Simulation summary

Task: estimate the PET-OMat-S+D3(BJ) (machine-learned potential) result for substitutional S (S_Se) in trigonal selenium (1 in every 27 substituted).
Answer: substitutional energy 0.00 eV

Q: What does r2SCAN+rVV10 give for a sheet of 3R-MoSSe (R3m) (layer count 4) (remark: doubtful)?
A: The work function Φ is 5.94 eV.